compound & symmetry & system & functional & remark & result & experimental value \\
\hline
Heusler Cu$_2$InSc(110) surface & - & slab thickness = 4.5 Å & GGA-PBEsol & - & surface energy 1.5 J/m2 & - \\
Al$_3$AsGaSb$_3$ & Amm2 & - & PET-OMat-S (machine-learned potential) & - & shear modulus (Hill average) 29.62 GPa; Young's modulus (Hill average) 74.38 GPa; highest zone-centre vibration of the computed cell 334.5 cm⁻¹; energy of mixing from GaAl3As4 and GaAl3Sb4 in the Amm2 structure 31.90 meV/atom; Poisson's ratio (Hill average) 0.256; Vickers hardness (empirical estimate) 4.472 GPa & - \\
GeO$_4$Si(010) surface & P2$_1$/c & slab thickness = 8.7 Å & DFT-LDA & - & electron affinity 6.0 eV & - \\
LuN$_3$Sc$_2$(010) surface & Immm & slab thickness = 9.2 Å & LAK & doubtful: it includes the strain energy of another functional's geometry & surface energy 1.3 J/m2 & - \\
BiLi$_7$O$_6$ & R3 & - & GGA-PBEsol & - & lattice constant a 5.625 Å; lattice constant c 15.05 Å & - \\
GaBS2 & P-6m2 & neutral B vacancy, 32-atom cell & DFT-LDA & doubtful: the moment doesn't fit the electron count, so bands are partly filled on this k-mesh & net spin moment of the cell 0.749 μB; largest spin moment on one atom 0.262 μB & - \\
Ag$_2$CuSn & P2$_1$/m & - & PET-OMAD-S (machine-learned potential) & - & bulk modulus 100 GPa & - \\
tungsten(110) surface & - & slab thickness = 6.7 Å & WC & doubtful: it includes the strain energy of another functional's geometry & surface energy 3.6 J/m2 & W (Im-3m): mean surface energy 2.9 J/m² (crystal-vapor) \\
NbO$_8$TaW$_2$ & Cmm2 & - & SevenNet-l3i5 (machine-learned potential) & doubtful: it relaxed to a cell whose proportions differ from the given one's by over 8% & shear modulus (Hill average) 65.60 GPa; Young's modulus (Hill average) 177.3 GPa; highest zone-centre vibration of the computed cell 725.6 cm⁻¹; energy of mixing from NbWO4 and TaWO4 in the P-421m structure -1.394 meV/atom; Poisson's ratio (Hill average) 0.351; longitudinal speed of sound in a polycrystal 5.831 km/s & - \\
GeSi$_3$W$_2$ & Amm2 & - & GGA-PBE & - & lattice constant a 4.609 Å; lattice constant b 4.613 Å; lattice constant c 7.976 Å; density 10.27 g/cm³; mean distance to the nearest neighbour 2.629 Å; shortest distance between two atoms 2.606 Å & - \\
rutile germania(100) surface & P4$_2$/mnm & slab thickness = 11.1 Å & HSE03 & - & ionization energy 9.6 eV & - \\
Li$_2$NbO$_6$Ta & R3 & neutral tantalum antisite on the niobium site (Ta$_{\mathrm{Nb}}$), 40-atom cell, chemical potentials of the pure elements & optB88-vdW & doubtful: it includes the strain energy of another functional's geometry & defect formation energy -0.8 eV & - \\